First-principles data

According to r2SCAN, Se on Ge's site in diamond-cubic Ge (Fd-3m) (at the measured lattice, charge 0) has an avg. Bader charge (4 Ge sites, 2.6 Å from defect center) of 0.11 e, an avg. Bader charge (11 Ge sites, 4.0 Å from defect center) of 0.00 e and a QTAIM charge of a single Ge atom 4.7 Å away from the defect centre of 0.01 e.